First-principles data

We ran r²SCAN on CuSe2Zn [P-4m2, No. 115] and found that its shear modulus G is 19 GPa and its elastic modulus is 52 GPa. We ran r2SCAN+rVV10 on Cl6In2Si [Fm-3m, No. 225] and found that its shear modulus G is 11 GPa and its elastic modulus is 29 GPa.